Computed values

LAK on r2SCAN geometries predicts that 3C-SiC:In (F-43m, [In] = 1.5×10²¹ cm⁻³, 3.12% of C sites) (periodic array of neutral dopants, at the undoped r2SCAN lattice, no spin-orbit coupling) (remark: not checked against measurements) has a theoretical mean energy of the lowest majority-spin impurity band in the gap (above the valence band edge) of 1.38 eV, a theoretical bottom of the lowest majority-spin impurity band in the gap (above the valence band edge) of 1.24 eV, a theoretical top of the lowest majority-spin impurity band in the gap (above the valence band edge) of 1.91 eV, an electron occupancy of the lowest spin-up (majority) impurity band in the gap of 100 %, a share on In of the lowest majority-spin impurity band in the gap of 32 % and a share on In's neighbors of the lowest majority-spin impurity band in the gap of 27 %.

r²SCAN gives heavily molybdenum-doped β-Ga2O3 (C2/m) with dopants occupying 8.33% of the gallium sites (3.2×10²¹ atoms/cm³) (periodic array of neutral dopants, site beside 6 O, at the undoped r2SCAN lattice, no spin-orbit coupling) (remark: not checked against measurements) a theoretical mean energy of the lowest majority-spin impurity band in the gap (above the valence band edge) of 2.36 eV, a theoretical bottom of the lowest majority-spin impurity band in the gap (above the valence band edge) of 2.21 eV, a theoretical top of the lowest majority-spin impurity band in the gap (above the valence band edge) of 2.47 eV, an electron occupancy of the lowest spin-up (majority) impurity band in the gap of 100 %, a share on Mo of the lowest majority-spin impurity band in the gap of 82 % and a share on Mo's neighbors of the lowest majority-spin impurity band in the gap of 9 %.

HSE06 on r2SCAN geometries predicts that heavily In-doped 4H-SiC (P6_3mc) with 6.25% substitution on the C sublattice (3.0×10²¹ cm⁻³) (periodic array of neutral dopants, site beside 4 Si (hexagonal), at the undoped r2SCAN lattice, site symmetry 3m, no spin-orbit coupling) (remark: not checked against measurements; another form is close in energy, and other methods may prefer it) has a theoretical mean energy of the lowest majority-spin impurity band in the gap (above the valence band edge) of 0.41 eV, a theoretical bottom of the lowest majority-spin impurity band in the gap (above the valence band edge) of -0.02 eV, a theoretical top of the lowest majority-spin impurity band in the gap (above the valence band edge) of 0.66 eV, an electron occupancy of the lowest spin-up (majority) impurity band in the gap of 100 %, a share on In of the lowest majority-spin impurity band in the gap of 17 % and a share on In's neighbors of the lowest majority-spin impurity band in the gap of 29 %.

HSE06 on r2SCAN geometries predicts that bulk GaN (P63mc) in which silicon occupies 6.25% of the nitrogen positions (impurity density 2.7×10²¹ cm⁻³) (periodic array of neutral dopants, at the undoped r2SCAN lattice, no spin-orbit coupling) (remark: not checked against measurements; the valence band edge is ill-defined) has a theoretical mean energy of the lowest majority-spin impurity band in the gap (above the valence band edge) of 0.090 eV, a theoretical bottom of the lowest majority-spin impurity band in the gap (above the valence band edge) of -0.24 eV, a theoretical top of the lowest majority-spin impurity band in the gap (above the valence band edge) of 0.70 eV, an electron occupancy of the lowest spin-up (majority) impurity band in the gap of 100 %, a share on Si of the lowest majority-spin impurity band in the gap of 23 % and a share on Si's neighbors of the lowest majority-spin impurity band in the gap of 35 %.